r²SCAN ΔSCF on r²SCAN+rVV10 geometries gives a C atom (in a molecule with no bond to the surface; bonded to 3 H and C) of intact adsorbed SiMe3(OEt) on amorphous SiO2 bearing 4.1 OH groups per square nanometer (areal coverage of 0.69 per square nanometer) (remark: not checked against measurements; one small patch, and a learned potential made the glass; the surface is metastable, as it has a lower form) a core-level C 1s binding-energy shift (relative to C bonded to 3 H and C in gaseous SiMe3(OEt)) of -0.21 eV, an initial-state part of the C 1s shift (relative to C bonded to 3 H and C in gaseous SiMe3(OEt)) of 0.52 eV and a final-state (screening) part of the C 1s shift (relative to C bonded to 3 H and C in gaseous SiMe3(OEt)) of -0.73 eV.
RPBE at r²SCAN's lattice gives sodium at an interstitial site complexed with substitutional boron (Na_i–B_Si) in diamond cubic silicon (charge 0, C3v symmetry, local vibrational mode: the highest of 2) an ω_harm (64-site cell, 1 k-point) of 688 cm-1.
r²SCAN-D4//PBE0-D3(BJ) predicts that gaseous Fe(acac)3 (acac: acetylacetonato) (remark: a ground state's spin is unsure) has an energy of the doublet relative to the sextet of 13.4 kJ/mol and an energy of the quartet relative to the sextet of 54.9 kJ/mol.
optB88-vdW//rev-vdW-DF2 predicts that the reaction Mo(cyclo[CCHCHCHCH])* → Mo* + cyclo[CCHCHCHCH]* on Mo(110) (remark: the same calculation in rev-vdW-DF2 missed its lab check; the saddle has no imaginary mode on a rigid slab) has an activation energy (E_a) relative to the adsorbed reactant state of 0.14 eV.
PBE0-D3(BJ)//ωB97X-D3(BJ) gives the gas-phase dissociative electron attachment e⁻ + Cu(thd) → Cu + thd⁻ (thd: 2,2,6,6-tetramethyl-3,5-heptanedionato) (remark: not checked against measurements) a thermodynamic threshold (T = 0 K) of 0.50 eV.
rev-vdW-DF2//r²SCAN+rVV10 gives the reaction N-AlMe(OiPr)* + NH3 → N-Al(NH2)(OiPr)* + CH4 (co-reactant's ligand exchange; following N-H* + AlMe2(OiPr) → N-AlMe(OiPr)* + CH4; the grafted Al is bonded to one N and one NH2 of the surface) on AlN(10-10), with one NH2 on each top Al and one H on each top N (0.93 nm² cell) (remark: r2SCAN+rVV10 missed its lab check on barriers; a lower path may exist) an activation barrier relative to the adsorbed state of 2.12 eV, a transition state energy with respect to the isolated reactants of 1.74 eV and a reverse barrier height with respect to the products in their adsorbed state of 2.34 eV.
harmonic transition-state theory on optB88-vdW//rev-vdW-DF2 gives H2O* → OH* + H* on Ru(0001) precovered with 11.8 O/nm² (lateral cell area: 1.02 nm²) (remark: the same calculation in rev-vdW-DF2 missed its lab check on clean surfaces' barriers; the layer rearranges into a higher form than its reference, and a lower one may exist) a log10 of the forward rate constant in s⁻¹ at 200 °C of -0.5, a log10 of the forward rate constant in s⁻¹ at 300 °C of 1.8 and a log10 of the forward rate constant in s⁻¹ at 400 °C of 3.5.
LAK on r²SCAN geometries gives a Ga atom (neighbours O at 1.83, 1.85 and 1.90 Å; nearest metal Zn at 2.87 Å; 1.69 Å from the defect) with the most spin in its sphere at an O vacancy (charge +1; the missing O was bonded to 1 In, 1 Ga and 1 Zn; nearest metals Ga at 1.7 Å, Zn at 1.9 Å, In at 2.3 Å, Ga at 2.8 Å and Ga at 3.3 Å) in low-density amorphous structure of InGaZnO4 at 5.53 grams per cubic centimetre (remark: not checked against measurements; a learned potential made the glass; the isotropic part lacks core polarization; this form is never the stable one in HSE06) an A_iso(⁶⁹Ga) of 1643 MHz, a principal hyperfine parameter A_ii(⁶⁹Ga), smallest by absolute value of 1572 MHz, a ⁶⁹Ga hyperfine coupling A_yy (intermediate-magnitude principal value) of 1573 MHz and a ⁶⁹Ga hyperfine principal value (largest in magnitude) of 1783 MHz.
harmonic transition-state theory on RPBE//rev-vdW-DF2 gives the bimolecular surface reaction of Al(CH3)3 and RhCl3 adsorbates to Al(CH3)3Cl and RhCl2 adsorbates on the (111) face of rhodium (remark: close to its periodic image, so may depend on the cell's size; only an estimate, as no saddle converged; further bonds break past the saddle) a log10 of the forward reaction rate per site in s⁻¹ at unit coverages and 200 °C of 1.3, a log10 of the forward reaction rate per site in s⁻¹ at unit coverages and 300 °C of 2.9 and a log10 of the forward reaction rate per site in s⁻¹ at unit coverages and 400 °C of 4.1.
transition-state theory on HSE06-D3(BJ)//r²SCAN+rVV10 gives the reaction [C5H7O2]* + Hf(NEtMe)4 → NEtMe* + [C5H7O2]Hf(NEtMe)3 (Hf(NEtMe)4 = tetrakis(ethylmethylamido)hafnium) at a full inhibitor layer of acetylacetone (enol) (bound by Hacac + NH2* → C5H7O2* + NH3; 3.4 per nm²) on NH2/NH-terminated amorphous Si3N4 (4.3 NH2/nm², 4.3 NH/nm²) (cell footprint 1.16 nm², gas pressure set to 10 Pa) (remark: not checked against measurements; from a constrained structure, not a true saddle; its edge-sharing tetrahedra may be unusually reactive; one patch of a glass that a learned potential made; other bonds change too; the slab has a lower form; with estimated vibrations) an Arrhenius activation energy at 250 °C, relative to the adsorbed state of 6.30 eV, a lg(k/s⁻¹) for the reaction starting from the adsorbed state, 250 °C of -47.6 and a log10 of the fraction of impinging molecules that react at 250 °C of -62.3.
DFT-r2SCAN predicts that an O atom (of a hydroxyl; neighbours In at 2.18 Å (which has 6 O), In at 2.20 Å (5 O), Zn at 2.33 Å (5 O); H at 0.983 Å; 0.98 Å from the defect) at interstitial H (charge +1; as a hydroxyl; nearest metals In at 2.5 Å, In at 2.7 Å, Zn at 2.8 Å, In at 2.9 Å and In at 3.0 Å) in a-In–Ga–Zn–O with cation ratio In:Ga:Zn = 5:1:3 (remark: not checked against measurements; a learned potential made the glass; without the cell's charged background, about 0.2 eV higher per unit of positive charge; with the core hole its sign may differ) has an O 1s binding energy shift without final-state effects, relative to the O average in the defect-free film of 1.08 eV and an initial-state O 1s core-level shift (CLS) from the same atom's binding energy in the pristine structure of 1.15 eV.
r²SCAN+rVV10 gives a freestanding HfO2 membrane with (001) faces and 6 cation layers, derived from the polar oIII polymorph (Pca2_1) (polar axis c, with 1 × (3 O replaced by 2 N) on each face per 26 Å² cell, faces named by its polarization as cut) (remark: not checked against measurements; the film left that phase as it relaxed, and what it became depends on the search) an excess normal force per unit width per face along the 5.01 Å cell edge (positive in tension) of -4.44 N/m, an excess stress per surface transverse to the 5.01 Å cell edge (positive values tensile) of 0.59 N/m and a magnitude of the excess shear stress per face along the 5.01 Å cell edge of 0.88 N/m.
ωB97M-V/SMD//B3LYP-D4 gives the reaction of the OH⁻ anion with Si(NH2)3–N(CH3)2 (model compound for SiCN) that cleaves the Si–N linkage in water (associative pathway, 3 additional explicit waters, etchant concentration 1 mol/L) (remark: this method missed its lab check) a reactant complex (RC) electronic energy relative to infinitely separated reactants of -37.6 kJ/mol, an electronic energy of the first transition state (Si–O bond formation with hydrogen transfer) with respect to the isolated reactants of 0.2 kJ/mol, an electronic energy of the first intermediate (adduct) relative to the separated reactants of -39.1 kJ/mol, an electronic energy of the second saddle point (H transfer) relative to the separated-reactant asymptote of -31.7 kJ/mol, a ΔE_elec of INT2 (adduct) vs. separated reactants of -63.0 kJ/mol and a relative electronic energy of TS3 (Si-N scission, separated reactants set to zero) of -53.0 kJ/mol.
a mean-field microkinetic model on optB88-vdW//rev-vdW-DF2 (worse than guessing on published processes) gives AB-type thermal ALD of IrAl on Al/Ir-terminated IrAl(110) (A = Ir(CH2CHCH2)3, B = Al(CH3CH(CH2)CH3)3) (doses: 10 Pa for 2 s then 100 Pa for 10 s, with 5 s purges) (remark: this model missed its lab check; the model has no sink for the precursor's carbon, so any that stays limits growth; no growth of IrAl, with solid C favoured; that may be false, as this functional puts deposition too far uphill) a net growth per cycle (GPC) of Al at 100 °C of 0.00 atoms/nm², a net growth per cycle (GPC) of Ir at 100 °C of 0.00 atoms/nm², a net growth per cycle (GPC) of Al at 200 °C of 0.00 atoms/nm², a net growth per cycle (GPC) of Ir at 200 °C of 0.00 atoms/nm², a net growth per cycle (GPC) of Al at 400 °C of 0.00 atoms/nm² and a net growth per cycle (GPC) of Ir at 400 °C of 0.00 atoms/nm².
transition-state theory on optB88-vdW//r²SCAN+rVV10 predicts that the reaction [C2H3O2]* + Ru(tmm)(CO)3 → [C2H3O2]Ru(tmm)(CO)2* + CO (Ru(tmm)(CO)3 = tricarbonyl(trimethylenemethane)ruthenium) at a full inhibitor layer of acetic acid (bound by AcOH + OH* → C2H3O2* + H2O; 4.1 per nm²) on amorphous TiO2 surface bearing 4.1 OH groups per nm² (cell footprint 1.46 nm², gas pressure set to 10 Pa) (remark: not checked against measurements; an unconfirmed saddle; one patch of a glass that a learned potential made; with estimated vibrations) has a log10(net TOF / s⁻¹) at 150 °C, without competing reactions of -12.2, a log10(net TOF / s⁻¹) at 250 °C, without competing reactions of -10.1 and a log10(net TOF / s⁻¹) at 350 °C, without competing reactions of -8.6.
RPBE on rescaled rev-vdW-DF2 geometries gives P in place of one Ni atom in the top plane of the ferromagnetic Ni(100) surface (remark: the same calculation in rev-vdW-DF2 missed its lab check on pure metals) a substitutional formation energy E_f (μ_P from gaseous PH3 minus 3/2 H2, μ_Ni from ferromagnetic solid Ni) of -1.59 eV and an E_segr from a like site at 5.2 Å depth to this site (negative if exothermic) of -0.88 eV.
scalar-relativistic r²SCAN predicts that the Sc–Zr pair (neutral atoms, isolated) (positive sign corresponds to δ+ on Zr, lowest electronic state obtained) has a dipole at 0.6 Å internuclear separation of 2.37 D, a dipole at 0.7 Å internuclear separation of 2.51 D, a dipole at 0.8 Å internuclear separation of 2.28 D, a dipole at 0.9 Å internuclear separation of 1.15 D, a dipole at 1 Å internuclear separation of 0.23 D and a dipole at 1.1 Å internuclear separation of 0.43 D.
r²SCAN ΔSCF on r²SCAN+rVV10 geometries predicts that a surface Al atom (bonded to 3 O, and to N of the adsorbate; 0.5 Å above the adsorbate-free surface's top heavy atom) beside reacted Ta(NMe2)5 (split into C8H24N4Ta (on Al and O) and C2H6N (on Al)) on bare alpha-Al2O3 (0001) (areal coverage of 0.73 per square nanometer) (remark: its lab check passed, but had no case like this; its calibration, in a metal, may not carry over; other products may be lower) has an Al 2p3/2 core-electron binding energy (CEBE) from the adsorbate-free substrate's vacuum level on a scale anchored to one measured line of 77.31 eV.
r²SCAN + dilute-defect thermodynamics gives Al vacancy in Al5Mo [R-3c] (site of multiplicity 12 and symmetry 3.) (remark: this method missed its lab check on diffusion in compounds) an effective formation energy at 300 °C in the stoichiometric crystal of 1.14 eV, an Arrhenius formation energy at 300 °C in Al-rich material (0.2 at.% excess Al) of 1.29 eV and an Arrhenius formation energy at 300 °C in Mo-rich material (0.2 at.% excess Mo) of 0.74 eV.
HSE06 on r²SCAN geometries predicts that an O atom (bonded to 2 In and 2 Zn; 3.93 Å from the defect) at interstitial H (charge +1; as a hydroxyl; nearest metals Ga at 2.4 Å, Zn at 2.5 Å, Ga at 3.2 Å, In at 3.3 Å and In at 3.6 Å) in amorphous In-Ga-Zn oxide (In:Ga:Zn = 1:1:2) (remark: such values missed their lab check; a learned potential made the glass) has a ¹⁷O quadrupolar coupling constant C_Q of 3.33 MHz.
LC-ωPBE-D3(BJ)/SMD//B3LYP-D4 with no outer waters and a literature proton hydration energy predicts that the deprotonation of [Al(HSO4)(H2O)5]²⁺ in water to give [Al(SO4)(H2O)5]⁺ and H⁺ (ligand, in any protonation state: sulfate) (remark: the same calculation in ωB97M-V/SMD missed its lab check; the method's mean absolute error on like measurements is 4.1 log units) has an acid ionization constant (pK_a) at 25 °C of -7.9.
DFT (LDA) predicts that perovskite-type SrTiO3 with 1 Ti atom and 2 O atoms removed from a cell of 8 formula units (minimum-energy configuration among those sampled, fully optimized, P1 symmetry, a ≤ b ≤ c in pseudocubic notation) (remark: not checked against measurements; the cell is polar, so this may be a frozen ferroelectric's response; omits the quantum motion that keeps real SrTiO3 non-polar; includes local shifts around the defects) has a polarization P from ionic displacements and formal charges of 12.3 μC cm⁻².
r²SCAN+rVV10 predicts that 6.25 cat.% Ge-doped tetragonal Hf0.5Zr0.5O2 (P42/nmc) with 3.12% uncompensated O vacancies per O site (unstressed, disorder represented by a single Hf15Zr15Ge2O62 quasirandom cell) (remark: the cell is held, and may deform if free) has an effective polar phonon frequency ω_eff of 221 cm-1.
ωB97X-D3(BJ) predicts that gaseous Nb(C2H5)Br4 has a net dipole moment of 1.80 D.